Compound & Symmetry & Functional & Result \\
\hline
TiRh2Pd intermetallic & P4/mmm, No. 123 & PET-OMAD-S (machine-learned potential) & formation enthalpy -0.6 eV atom⁻¹ \\
calcium scandium oxide (Ca4Sc6O13) & I-43m, No. 217 & TM & calculated band gap 3.4 eV \\